Simulation summary

Task: estimate the result of a mean-field microkinetic model on rev-vdW-DF2 (worse than guessing on published processes) for Ir growth on Ir(111) by thermal ALD, half-cycle A: Ir(CH₂CHCH₂)(CO)₃, half-cycle B: O₂ (doses: 10 Pa for 2 s then 100 Pa for 10 s, with 5 s purges) (remark: this model missed its lab check; the model has no sink for the precursor's carbon, so any that stays limits growth; by-products leave only because the model's crowding weakens their binding; unlimited, CVD-like growth from an endless supply of gas, with solid C favoured).
Answer: net growth per cycle (GPC) of Ir at 100 °C 5.4 atoms/nm² and net growth per cycle (GPC) of Ir at 300 °C 21 atoms/nm²